- pristine W(110) compared with an amorphous Si3N4 surface carrying 4.3 NH2 and 4.3 NH groups per nm², initial uptake of Mo(CO)6 after the inhibitor hexafluoroacetylacetone (enol) (100 Pa; a layer with a one-molecule gap in each cell wherever it stays), at 10 Pa precursor: transition-state theory on optB88-vdW//r2SCAN+rVV10 (no better than guessing on published processes) (remark: r2SCAN+rVV10 missed its lab check on sticking probabilities; first steps on ideal surfaces, not a film's selectivity; one patch of a glass that a learned potential made; the slab has a lower form; this approach missed its lab check on selectivity; uptake on W(110) may be too high) log10[uptake rate on W(110) / uptake rate on Si3N4] at 150 °C 11.7, log10[uptake rate on W(110) / uptake rate on Si3N4] at 250 °C 10.1, log10[uptake rate on W(110) / uptake rate on Si3N4] at 350 °C 9.0